First-principles data

| compound | symmetry | case | theory | result |
|---|---|---|---|---|
| rhombohedral PbNi₃SnS₂ | R3̄m | under biaxial strain of +2.4% in the (0001) plane, other dimensions fixed | SevenNet-l3i5 (machine-learned potential) | elastic strain energy 8.967 meV atom⁻¹; average in-plane stress (tensile positive) 3.199 GPa |
| zinc-blende GeC | - | uniaxial [111] strain of +3.6% | PBE | elastic strain energy 18.93 meV atom⁻¹; uniaxial stress σ (positive in tension) 13.43 GPa |